Calculated properties

Compound	Space group	Case	Functional	Remark	Result
LiOsCl6	C2/m	189Os Mössbauer spectrum	r2SCAN+rVV10	-	osmium nuclear quadrupole coupling e²Qq -4.00 mm/s; Vzz at the Os nucleus -5.61 ×10²¹ V/m²; asymmetry parameter η of the Os EFG tensor 0.38
MgSnAsP	No. 24	-	r2SCAN+rVV10 and r2SCAN	-	hole polaron effective mass 0.55 m₀
Nb2IrGa3	P63/mmc	-	r2SCAN	-	Vzz at the Nb nucleus -0.28 ×10²¹ V/m²; magnitude of e²qQ/h at the Nb site 2.14 MHz; highest Nb NQR frequency 0.357 MHz; Vzz at the Ir nucleus 2.51 ×10²¹ V/m²; asymmetry parameter η of the Ir EFG tensor 0.00
LaPt2	No. 191	-	r2SCAN	-	magnetic transition temperature (MFA) 98 K
CdTe(001) with a Sc overlayer	-	-	r2SCAN with HSE06 band edges	this method failed a lab check: a barrier's change between two contacts on one III–V crystal; this method failed a lab check: a barrier's change between two nitrides or other such compounds on Si or Ge	Schottky barrier Φn -0.03 eV
4H-SiC/a-Al0.9Si0.1O0.34N0.8 interface	-	-	r2SCAN with hybrid band edges	a learned potential made the glass; this method failed a lab check: barrier for electrons	CBO (Al0.9Si0.1O0.34N0.8 − 4H-SiC) 0.558 eV
Ba2Ca3Mg2	Cmmm	-	r2SCAN	-	magnitude of e²qQ/h at the Mg site 0.495 MHz; highest Mg NQR frequency 0.144 MHz
LaRhPdAu	No. 47	-	r2SCAN	-	Vzz at the Au nucleus -20.9 ×10²¹ V/m²; asymmetry parameter η of the Au EFG tensor 0.13